Computed values

Ni(CH₃N(CH₃)CH₂CHN(CH₃)CH₃)* on Al-terminated NiAl(100) by rev-vdW-DF2 => Ni-N bond length within the adsorbate 2.02 Å